First-principles data

We ran r2SCAN meta-GGA on Li3AlB2O6 (space group P-1) (at 300 K) and found that its median speed (heat carriers along the best direction) is 3.3 km/s and its median lifetime (heat carriers along the best direction) is 6.8 ps. We ran r2SCAN+rVV10 on PdSiS3 (space group C2/m) (at 300 K) and found that its median speed (heat carriers along the best direction) is 3.2 km/s and its median lifetime (heat carriers along the best direction) is 18 ps. We ran r2SCAN+rVV10 on Gd2Cl3 (gadolinium chloride) (space group C2/m) (at 600 K) and found that its median speed (heat carriers along the worst direction) is 1.1 km/s and its median lifetime (heat carriers along the worst direction) is 10 ps. We ran r2SCAN+U+rVV10 on MoCl3 (molybdenum chloride) (space group P-31c) (at 600 K) and found that its median speed (heat carriers along the best direction) is 1.7 km/s and its median lifetime (heat carriers along the best direction) is 4.1 ps. We ran r2SCAN+rVV10 on IrSbSe4 (space group C2/m) (at 300 K) and found that its median speed (heat carriers along the best direction) is 2.1 km/s and its median lifetime (heat carriers along the best direction) is 24 ps. We ran r2SCAN meta-GGA on Mg3InGaO6 (magnesium indium gallium oxide) (space group R3m) (at 600 K) and found that its median speed (heat carriers along the best direction) is 2.7 km/s and its median lifetime (heat carriers along the best direction) is 4.6 ps. When Bi2Ba2O2Te3 (space group C2/m) (at 600 K) is calculated with r2SCAN+rVV10, the median speed (heat carriers along the worst direction) is 0.99 km/s and the median lifetime (heat carriers along the worst direction) is 7.9 ps. When Ge3Te2Se (space group P3m1) (at 300 K) is calculated with r2SCAN+rVV10, the median speed (heat carriers along the best direction) is 1.3 km/s and the median lifetime (heat carriers along the best direction) is 5.3 ps. When Nd4O4Se3 (space group Amm2) (at 600 K) is calculated with r2SCAN meta-GGA, the median speed (heat carriers along the worst direction) is 1.8 km/s and the median lifetime (heat carriers along the worst direction) is 11 ps. We ran r2SCAN+rVV10 on TeSeF (space group P-1) (at 300 K) and found that its median speed (heat carriers along the worst direction) is 0.92 km/s and its median lifetime (heat carriers along the worst direction) is 7.1 ps. When YbAl2S4 (ytterbium aluminum sulfide) (space group Cccm) (at 300 K) is calculated with r2SCAN meta-GGA, the median speed (heat carriers along the best direction) is 2.6 km/s and the median lifetime (heat carriers along the best direction) is 2.8 ps. When Zn2In2S5 (zinc indium sulfide) (space group R3m) (at 300 K) is calculated with r2SCAN+rVV10, the median speed (heat carriers along the worst direction) is 2.0 km/s and the median lifetime (heat carriers along the worst direction) is 270 ps. When CaBi2Se4 (space group R-3m) (at 300 K) is calculated with r2SCAN+rVV10, the median speed (heat carriers along the best direction) is 1.2 km/s and the median lifetime (heat carriers along the best direction) is 13 ps. We ran r2SCAN+rVV10 on ordered Rb0.5K0.5HgAs (space group P-3m1) (at 300 K) and found that its median speed (heat carriers along the worst direction) is 1.0 km/s and its median lifetime (heat carriers along the worst direction) is 17 ps. When K2CaThSe4 (potassium calcium thorium selenide) (space group P2/m) (at 600 K) is calculated with r2SCAN+rVV10, the median speed (heat carriers along the best direction) is 1.4 km/s and the median lifetime (heat carriers along the best direction) is 5.3 ps. We ran r2SCAN meta-GGA on Pb2OClF (space group Cmme) (at 300 K) and found that its median speed (heat carriers along the worst direction) is 1.0 km/s and its median lifetime (heat carriers along the worst direction) is 10 ps. We ran r2SCAN+rVV10 on high-pressure monoclinic NbS3 (at 600 K) and found that its median speed (heat carriers along the best direction) is 2.5 km/s and its median lifetime (heat carriers along the best direction) is 4.7 ps. When SnRbIO6 (space group P6322) (at 600 K) is calculated with r2SCAN meta-GGA, the median speed (heat carriers along the best direction) is 2.2 km/s and the median lifetime (heat carriers along the best direction) is 4.0 ps. When BaPb2BrF5 (space group P4/nmm) (at 300 K) is calculated with r2SCAN meta-GGA, the median speed (heat carriers along the best direction) is 1.3 km/s and the median lifetime (heat carriers along the best direction) is 4.1 ps. When Mn5SnO12 (manganese tin oxide) (space group C2/m) (at 300 K) is calculated with r2SCAN+U+rVV10, the median speed (heat carriers along the worst direction) is 1.5 km/s and the median lifetime (heat carriers along the worst direction) is 35 ps. We ran r2SCAN meta-GGA on CuSO4 (space group C2/c) (at 600 K) and found that its median speed (heat carriers along the best direction) is 2.6 km/s and its median lifetime (heat carriers along the best direction) is 4.4 ps. When MgInAlF6 (magnesium indium aluminum fluoride) (space group P312) (at 300 K) is calculated with r2SCAN meta-GGA, the median speed (heat carriers along the worst direction) is 1.1 km/s and the median lifetime (heat carriers along the worst direction) is 1.4 ps. We ran r2SCAN+rVV10 on ThTe2I2 (space group C2/m) (at 300 K) and found that its median speed (heat carriers along the worst direction) is 0.78 km/s and its median lifetime (heat carriers along the worst direction) is 26 ps. We ran r2SCAN meta-GGA on Y2Te4O11 (space group C2/c) (at 600 K) and found that its median speed (heat carriers along the worst direction) is 1.6 km/s and its median lifetime (heat carriers along the worst direction) is 5.5 ps.